Calculated properties

r2SCAN+SOC gives zirconium at the niobium position in ordered Ta0.8Nb0.2N (P-6m2) (sublattice concentration 1/4) (remark: doubtful) a density of states within about 0.4 eV of the Fermi level of 0.118 states/eV per atom.
PBEsol predicts that Mg substituting for Ti in Ti2WSi6 (C222) (1 in 8) has a density of states within about 0.4 eV of the Fermi level of 0.317 states/eV per atom.
PBEsol gives manganese at the titanium position in TiPd2Zn (P4/mmm) (12.5% Mn substitution) a density of states within about 0.4 eV of the Fermi level of 0.764 states/eV per atom, a spin polarisation near the Fermi level of -3.07 %, a net spin moment of the cell of 4.179 μB and a largest spin moment on one atom of 3.833 μB.
PBE gives antiperovskite Sc3InN (Pm-3m) a density of states within about 0.4 eV of the Fermi level of 0.462 states/eV per atom.
PBEsol predicts that VWO5 (Pmma) has a density of states within about 0.4 eV of the Fermi level of 0.325 states/eV per atom.
r2SCAN gives vanadium at the titanium position (site 1 of 2) in WTi3C4 (R-3m) (8.33% V substitution) a density of states within about 0.4 eV of the Fermi level of 0.299 states/eV per atom.
LDA predicts that hcp aluminum (P63/mmc) has a density of states within about 0.4 eV of the Fermi level of 0.431 states/eV per atom.
r2SCAN predicts that zinc at the tin position in A15 triniobium tin (Pm-3n) (25% Zn substitution) has a density of states within about 0.4 eV of the Fermi level of 1.182 states/eV per atom.